{"formula": "gas-phase reaction SeCl(OiPr) → SeCl + OiPr", "xc": "PBE0-D3(BJ)", "Se-O bond distance to the departing ligand in the reactant complex [angstrom]": 1.760, "cumulative Wiberg-Mayer bond order of the leaving ligand to the remaining fragment": 0.94, "relaxed force constant (1/compliance constant) of the scissile bond [N/m]": 378, "QTAIM charge of the leaving ligand in the reactant [e]": -0.44, "vertical electronic dissociation energy (unrelaxed fragments) [kJ/mol]": 257}
{"formula": "gas-phase reaction SeMe(OH) → SeMe + OH", "xc": "PBE0-D3(BJ)", "Se-O bond distance to the departing ligand in the reactant complex [angstrom]": 1.804, "cumulative Wiberg-Mayer bond order of the leaving ligand to the remaining fragment": 0.88, "relaxed force constant (1/compliance constant) of the scissile bond [N/m]": 352, "QTAIM charge of the leaving ligand in the reactant [e]": -0.49, "vertical electronic dissociation energy (unrelaxed fragments) [kJ/mol]": 285}
{"formula": "gas-phase reaction SeH(OtBu) → SeH + OtBu", "xc": "PBE0-D3(BJ)", "Se-O bond distance to the departing ligand in the reactant complex [angstrom]": 1.793, "cumulative Wiberg-Mayer bond order of the leaving ligand to the remaining fragment": 0.89, "relaxed force constant (1/compliance constant) of the scissile bond [N/m]": 339, "QTAIM charge of the leaving ligand in the reactant [e]": -0.46, "vertical electronic dissociation energy (unrelaxed fragments) [kJ/mol]": 237}